Computed values

formula & case & functional & remark & result \\
\hline
a-SiO$_{2}$ (4.1 OH/nm²) & reaction O-[C6H15Si]* + Hf(NMe2)4 → O-Hf(NMe2)3* + [C6H15Si]NMe2 (Hf(NMe2)4 = tetrakis(dimethylamido)hafnium) at a full inhibitor layer of butyl(dimethylamino)dimethylsilane (bound by SiMe2(nBu)(NMe2) + H* → SiC6H15* + C2H7N; 2.1 per nm²), A = 1.45 nm², P = 10 Pa & transition-state theory on rev-vdW-DF2//r2SCAN+rVV10 & not checked against measurements; from a constrained structure, not a true saddle; one patch of a glass that a learned potential made; the separated products may be too high; the slab has a lower form; the true top may be higher; with estimated vibrations & log10 of the net rate per site in s⁻¹ at 150 °C, ignoring competing reactions -20.9; log10 of the net rate per site in s⁻¹ at 250 °C, ignoring competing reactions -17.9; log10 of the net rate per site in s⁻¹ at 350 °C, ignoring competing reactions -15.9 \\
bare Ru(0001) surface & reaction MoO2Cl2 → MoO2Cl2* (between the inhibitors) at a full inhibitor layer of (dimethylamino)trimethylsilane (bound by SiMe3(NMe2) → SiC5H14N* + ½ H2; 1.9 per nm²), A = 1.57 nm², P = 10 Pa & transition-state theory on optB88-vdW//r2SCAN+rVV10 & not checked against measurements; a lower path may exist; from a constrained structure, not a true saddle; the inhibitors move aside, over an unknown barrier; the product can fall back, so it assumes a further step that takes 1 s; the top may be a constrained point on the way into the layer; with estimated vibrations & log10 of the net rate per site in s⁻¹ at 250 °C, ignoring competing reactions 4.1; log10 of the net rate per site in s⁻¹ at 400 °C, ignoring competing reactions 2.5; log10 of the net rate per site in s⁻¹ at 550 °C, ignoring competing reactions -0.4 \\
clean amorphous Al$_{2}$O$_{3}$ & reaction SiMe3(NMe2) → SiC4H12N* + CH3* (SiMe3(NMe2) = (dimethylamino)trimethylsilane), A = 1.11 nm², P = 10 Pa & transition-state theory on ωB97M-V//r2SCAN+rVV10 & r2SCAN+rVV10 missed its lab check on sticking probabilities; one patch of a glass that a learned potential made; with estimated vibrations & log10 of the net rate per site in s⁻¹ at 150 °C, ignoring competing reactions 0.8; log10 of the net rate per site in s⁻¹ at 250 °C, ignoring competing reactions 2.9; log10 of the net rate per site in s⁻¹ at 350 °C, ignoring competing reactions 3.9; log10 of the net rate per site in s⁻¹ at 450 °C, ignoring competing reactions 3.3 \\
non-crystalline Si$_{3}$N$_{4}$ with 4.3 surface NH$_{2}$ and 4.3 surface NH per square nanometer & reaction [C2H3O2]* + Ru(EtCp)(dmpd) → dmpd* + [C2H3O2]Ru(EtCp) (Ru(EtCp)(dmpd) = (2,4-dimethylpentadienyl)(ethylcyclopentadienyl)ruthenium) at a full inhibitor layer of acetic acid (bound by AcOH + NH2* → C2H3O2* + NH3; 4.3 per nm²), less one molecule per cell,, A = 1.16 nm², P = 10 Pa & transition-state theory on HSE06-D3(BJ)//r2SCAN+rVV10 & not checked against measurements; from a constrained structure, not a true saddle; its edge-sharing tetrahedra may be unusually reactive; one patch of a glass that a learned potential made; the final products' energy is unknown; the slab has a lower form; with estimated vibrations & log10 of the net rate per site in s⁻¹ at 150 °C, ignoring competing reactions -51.3; log10 of the net rate per site in s⁻¹ at 250 °C, ignoring competing reactions -41.7; log10 of the net rate per site in s⁻¹ at 350 °C, ignoring competing reactions -35.1 \\
bare W(110) surface & reaction Mo(CO)6 → Mo(CO)5* + CO* at a full inhibitor layer of octylphosphonic acid (bound by OctPO3H2 → PC8H18O3* + ½ H2; 5.4 per nm²), A = 1.48 nm², P = 10 Pa & transition-state theory on r2SCAN+rVV10 & not checked against measurements; from a constrained structure, not a true saddle; the final products' energy is unknown; the inhibitors move aside, over an unknown barrier; with estimated vibrations & log10 of the net rate per site in s⁻¹ at 150 °C, ignoring competing reactions -102.0; log10 of the net rate per site in s⁻¹ at 250 °C, ignoring competing reactions -83.0; log10 of the net rate per site in s⁻¹ at 350 °C, ignoring competing reactions -70.1 \\
amorphous HfO2 with 6.7 OH per nm² & reaction [C4H4N]* + Hf(NMe2)4 → NMe2* + [C4H4N]Hf(NMe2)3 (Hf(NMe2)4 = tetrakis(dimethylamido)hafnium) at a full inhibitor layer of pyrrole (bound by pyrrole + OH* → C4H4N* + H2O; 3.3 per nm²), less one molecule per cell,, 1.19 nm² cell, gas at 10 Pa & transition-state theory on ωB97M-V//r2SCAN+rVV10 & not checked against measurements; from a constrained structure, not a true saddle; one patch of a glass that a learned potential made; the products lie above the transition state; with estimated vibrations & log10 of the net rate per site in s⁻¹ at 150 °C, ignoring competing reactions -1.8; log10 of the net rate per site in s⁻¹ at 250 °C, ignoring competing reactions -2.7; log10 of the net rate per site in s⁻¹ at 350 °C, ignoring competing reactions -3.5 \\